Simulation summary

compound & case & functional & remark & area share of the (110) faces [%] & area share of the (111) faces [%] & area share of the (010) faces [%] & area share of the (100) faces [%] & area share of the (001) faces [%] & area share of the (011) faces [%] \\
\hline
Wulff shape of non-polar orthorhombic (Pbcn) Hf0.5Zr0.5O2 & with water at a chemical potential of -1.5 eV from a free molecule's energy at 0 K, built from the faces (001), (010), (011), (100), (101), (110), (111) & r²SCAN+rVV10 & not checked against measurements & 0.0 & 79 & 8 & 5 & 8 & 0.0 \\